compound	space group	case	theory	remark	result
intermetallic Rh4Co5	I4/mmm, tetragonal	-	GGA-PBEsol	-	density of states within about 0.2 eV of the Fermi level 1.529 states/eV per atom; spin polarisation near the Fermi level -11.47 %; largest spin moment on one atom 1.638 μB
strontium ruthenium iron oxide SrRuFeO6	P-31c, trigonal	-3% biaxial strain in the (0001) plane	GGA-PBEsol	doubtful	largest spin moment on one atom 1.730 μB; mean in-plane stress, positive in tension -7.789 GPa